{"compound": "NaCaTiTaO₆", "space_group": "Pc, No. 7", "method": "r2SCANh", "computed minimum vertical gap between the valence and conduction bands [eV]": 3.88, "computed energy gap including spin-orbit interaction [eV]": 3.81, "volumetric mass density [g/cm3]": 5.68, "energy above the convex hull of competing phases [meV/atom]": 12}
{"compound": "Li₂NiO₃", "space_group": "C2/m, No. 12", "method": "HSE06 with spin-orbit coupling where it matters, averaged at 300 K, over all directions", "direction-averaged hole mass from HSE06 [m_e]": 3.50}
{"compound": "YInSe₃", "space_group": "Cmc2₁, No. 36", "method": "HSE06+D3", "ΔE_f [eV/atom]": -1.38}
{"compound": "Sr₂Ir₂In", "space_group": "C2/c, No. 15", "system": "(1 1 1)-oriented surface", "method": "r2SCAN", "surface energy per unit area [J/m^2]": 0.97}
{"compound": "Ba₂YInTe₅", "space_group": "Cmc2₁, No. 36", "method": "r2SCAN with the gap of HSE06, with independent particles", "imaginary part of the film's refractive index at 532 nm": 0.23, "thin-film refractive index (n) at λ = 532 nm": 3.10}
{"compound": "BaMn₂Bi₂", "space_group": "P-3m1, No. 164", "method": "r2SCAN", "remark": "without scattering by spins", "r2SCAN phonon thermal conductivity in the a direction at 300 K from Boltzmann transport theory [W m⁻¹ K⁻¹]": 4.88, "phonon thermal conductivity along b at 300 K from r²SCAN Boltzmann transport calculations [W m⁻¹ K⁻¹]": 4.88, "c-axis lattice thermal conductivity at 300 K from the Boltzmann transport equation with r2SCAN [W m⁻¹ K⁻¹]": 4.18, "isotopically pure average lattice thermal conductivity at 300 K (r2SCAN, BTE) [W m⁻¹ K⁻¹]": 4.65, "κ_L along the highest-κ direction at 300 K (r2SCAN, BTE) [W m⁻¹ K⁻¹]": 4.88}
{"compound": "Sc₆SbSe₄", "space_group": "Cmcm, No. 63", "system": "(0 0 1)-oriented surface", "method": "r2SCAN", "surface energy per unit area [J/m^2]": 0.80}
{"compound": "BiMg₂InN₄", "space_group": "Pmn2₁, No. 31", "method": "HSE06", "lattice thermal conductivity along the most conductive direction at 300 K from the Boltzmann transport equation with HSE06 [W m⁻¹ K⁻¹]": 58.66}
{"compound": "Sr₅Ti₅O₁₃", "space_group": "P-1, No. 2", "method": "r2SCAN", "largest atom-resolved magnetic moment [Bohr magnetons]": 0.38, "μ_0M_s [T]": 0.16, "modulus of the electron spin polarization P(E_F) [%]": 97, "energy of the lowest non-ferromagnetic order relative to the ferromagnetic state [meV per magnetic atom]": 16}
{"compound": "Zn₃Al₂Te₆", "space_group": "C2, No. 5", "system": "(1 3 0)-oriented surface", "method": "r2SCAN+rVV10", "surface energy per unit area [J/m^2]": 0.52}
{"compound": "Ni₄GaGe₃", "space_group": "Pmc2₁, No. 26", "method": "r2SCAN", "volumetric mass density [g/cm3]": 8.20, "energy above the convex hull of competing phases [meV/atom]": 20, "cohesive energy of the solid [eV/atom]": 4.41, "total density of states (TDOS) at E_F [per eV per atom]": 0.40}
{"compound": "ordered ZnGeAs₀.₅P₁.₅", "space_group": "C2, No. 5", "method": "r2SCAN+rVV10", "κ_L along the highest-κ direction at 300 K (r2SCAN, BTE) [W m⁻¹ K⁻¹]": 31.79, "phonon thermal conductivity at 50 nm grain size normalized to the bulk value (r2SCAN with dispersion, 300 K) [%]": 22.1}
{"compound": "TaAl₅", "space_group": "P6₃22, No. 182", "method": "rev-vdW-DF2", "volume [Å^3/atom]": 16.2}
{"compound": "Hf₃WN₆", "space_group": "Cmc2₁, No. 36", "method": "r2SCAN", "r2SCAN phonon thermal conductivity in the a direction at 300 K from Boltzmann transport theory [W m⁻¹ K⁻¹]": 6.47, "phonon thermal conductivity along b at 300 K from r²SCAN Boltzmann transport calculations [W m⁻¹ K⁻¹]": 4.13, "c-axis lattice thermal conductivity at 300 K from the Boltzmann transport equation with r2SCAN [W m⁻¹ K⁻¹]": 7.20, "phonon MFP at 50% of cumulative κ_L at 300 K from the Boltzmann transport equation with r2SCAN [nm]": 40.2, "isotopically pure average lattice thermal conductivity at 300 K (r2SCAN, BTE) [W m⁻¹ K⁻¹]": 5.95, "four-phonon scattering rate of heat-carrying phonons normalized to their total rate at 300 K (Boltzmann equation, r2SCAN functional) [%]": 4.2}
{"compound": "Sc₂CoCuSn₂", "space_group": "P3m1, No. 156", "system": "(01-12)-oriented surface, spin-unpolarized", "method": "PBEsol", "surface energy per unit area [J/m^2]": 1.30}
{"compound": "Na₂Se₂O₇", "space_group": "P-1, No. 2", "system": "(1 0 1)-oriented surface", "method": "r2SCAN", "surface energy per unit area [J/m^2]": 0.23}
{"compound": "Hf₃SnC", "space_group": "Cmcm, No. 63", "method": "time-dependent r2SCAN", "energy of the dominant peak in the electron energy-loss spectrum from time-dependent DFT [eV]": 18.4}
{"compound": "InSbSe", "space_group": "C2/m, No. 12", "method": "r2SCAN+rVV10", "incompressibility [GPa]": 29}
{"compound": "Cs₃KHg₂F₉", "space_group": "P-3m1, No. 164", "method": "G0W0 from r2SCAN", "reduction in band dispersion at E_F by G₀W₀ corrections to r²SCAN [%]": -11, "width of the occupied bands in r²SCAN-based single-shot GW [eV]": 7.72, "Fermi-level renormalisation factor Z from single-shot GW on r²SCAN": 0.454}
{"compound": "KNbSe2", "space_group": "P63/mmc", "method": "r2SCAN+rVV10", "ΔE_f [eV/atom]": -1.20}
{"compound": "Nd₃Rh₃Si", "space_group": "C2/m, No. 12", "method": "anisotropic Eliashberg theory in r2SCAN", "anisotropic Eliashberg T_c (r2SCAN) [K]": 0.3}
{"compound": "SrTi₂Nb₂O₆", "space_group": "P4/mmm, No. 123", "method": "r2SCAN, harmonic", "softest optical mode frequency at the Γ point (r2SCAN, negative for an unstable mode) [cm-1]": 73, "max. phonon frequency at q = 0 (r2SCAN, without NAC) [cm-1]": 646, "lowest cell-doubling phonon frequency (r2SCAN, negative if imaginary) [cm-1]": -133, "wavenumber of the largest imaginary mode at the r²SCAN level (written as negative, 0 if absent) [cm-1]": -133, "max. phonon freq. (r2SCAN) [cm-1]": 725}
{"compound": "Ba₂Al₃Si", "space_group": "Pmm2, No. 25", "method": "r2SCAN", "ΔE_f [eV/atom]": -0.37}
{"compound": "Y₄Ga₃Ge", "space_group": "Pmm2, No. 25", "method": "r2SCAN", "current spin polarization P (majority minus minority) [%]": 35, "min. plasma freq. over all directions [eV]": 1.84, "highest Drude plasma frequency along any direction [eV]": 3.78, "resistivity × mean free path (ρλ) [10⁻¹⁶ Ω m²]": 25.2, "resistivity times electron mean free path along the axis where the product is smallest [10⁻¹⁶ Ω m²]": 14.6, "ρλ along the worst axis [10⁻¹⁶ Ω m²]": 57.2}